Q: What does DFT-LDA give for orthorhombic SmPd₂Au₃ (space group Imm2)?
A: The formation energy is -0.62 eV/atom.

Task: estimate the DFT (r2SCAN) result for tetragonal LaNbSi (space group P4/nmm).
Answer: density 6.15 g/cm³ and states at Fermi level 0.55 per eV per atom

Q: What does VASP (PBEsol, Makov-Payne) give for 88%-Al AlGaN with Si doping of 10^17.5/cm³ at a growth temperature of 1300 °C and a relative chemical potential Δμ(N) of −1 eV?
A: The log10 of the free electrons per cm³ is 17.28, the log10 of the fixed negative charges per cm³ is 16.7 and the supersaturation of the donor is -0.960 eV.

Q: What does DFT (r2SCAN) give for hexagonal Hf₅Ga₃Si (space group P6₃/mcm)?
A: The computed band gap is 0.00 eV.

Task: estimate the DFT (r2SCAN) result for tetragonal Nb₄NiP (space group P4/mcc).
Answer: formation energy -0.50 eV/atom

Task: estimate the DFT (r2SCAN) result for tetragonal TbPd₂P₂ (space group I4/mmm).
Answer: density 8.75 g/cm³, energy above competing phases 22 meV/atom and states at Fermi level 0.23 per eV per atom

Task: estimate the HSE06, with the vacuum from r2SCAN+rVV10 result for the chalcopyrite ZnGeP₂(110) surface.
Answer: ionisation energy by HSE06 5.66 eV and electron affinity by HSE06 at the most stable face 3.79 eV
As measured, ZnGeP2 (I-42d) has an electron affinity of 3.5 eV.

Q: What does DFT (PBE) give for trigonal Sr₂Ir (space group P3̄m1)?
A: The formation energy is 0.03 eV/atom.

Task: estimate the DFT code (PBEsol) result for MgO: MgO with 2 B, 1 C and 1 O added, and 2 Mg removed, in charge state +1, structure 60d76f.
Answer: energy from the start -3.58 eV

Q: What does DFT (r2SCAN) give for orthorhombic CsBaBiF₆ (space group Cmcm)?
A: The formation energy is -3.19 eV/atom.

Q: What does DFT (r2SCAN) give for LaPa3As (space group I4/mmm)?
A: The formation energy is -0.53 eV/atom.

Q: What does the free ion's multiplets give for Pr2ScPt2 (space group R-3)?
A: The free f ion's effective moment at 300 K is 3.6 μB.

Q: What does VASP (PBEsol, Makov-Payne) give for defect complex of a threefold-coordinated vacancy with adjacent niobium and magnesium impurities in HfO₂ at Δμ(O) = −2 eV?
A: The correlation energy U is 0.453 eV and the binding energy is 1.64 eV.

Q: What does DFT (PBE) give for Y2Hf4W9Re3 (space group P-3m1)?
A: The formation energy is -0.14 eV/atom.

Task: estimate the DFT-LDA result for InRh5V6O24 (space group C2/m).
Answer: computed band gap 0.62 eV

Q: What does DFT (r2SCAN) give for trigonal Li₂NiO₂ (space group P3̄m1)?
A: The computed band gap is 2.95 eV.